SevenNet-0 (machine-learned potential) run on Nd2AuZnSi2 (P-6m2) finished: cell volume per atom = 22 Å^3/atom
rVV10 run on trigonal Mg2Al2Te4Se (P-3m1, trigonal), uniaxially strained by +1% along [1-100] finished: calculated energy band gap = 0.6 eV
HSE06 run on tetragonal Y4FeRuNi2 (I4/mmm, tetragonal) finished: cell volume per atom = 19 Å^3/atom
r²SCAN run on monoclinic K2PdO3 (C2/m, monoclinic) finished: lowest q = 0 optical phonon frequency ν_opt (minus sign if imaginary) = 54.96 cm-1
PET-OMat-S (machine-learned potential) run on monoclinic Ga4AlInN4SbP (Cm, monoclinic) finished: Hill-averaged shear modulus GH = 57.63 GPa, Hill-averaged Young's modulus = 145.7 GPa, highest Γ-point phonon frequency of the simulation cell = 571.8 cm-1, Poisson's ratio (Hill) = 0.264, longitudinal sound velocity vl (polycrystalline) = 5.708 km/s, aggregate shear-wave velocity VS = 3.232 km/s
HSE06 run on BaCaBiTaO6 (Cm) finished: cell volume per atom = 15 Å^3/atom
MACE-MPA-0 (machine-learned potential) run on orthorhombic calcium gallate (Cmcm, orthorhombic) finished: Hill-averaged shear modulus GH = 82.54 GPa, Hill-averaged Young's modulus = 211.0 GPa, Poisson's ratio (Hill) = 0.278, longitudinal sound velocity vl (polycrystalline) = 7.074 km/s, aggregate shear-wave velocity VS = 3.920 km/s, θD from elastic constants = 589.0 K
PBEsol run on orthorhombic Ta2NbAsP2 (Amm2, orthorhombic) finished: θD from elastic constants = 458.5 K